Calculated properties

With DFT-PBE, we obtain for MoP (P-6m2) a lattice constant a of 3.241 Å and a lattice constant c of 3.192 Å. Experimentally, it has a = 3.222, c = 3.191 Å (hexagonal). Calculations on SnSi2Ge3 (P3m1, trigonal) with DFT-PBEsol yield an elastic constant C44 of 39.81 GPa.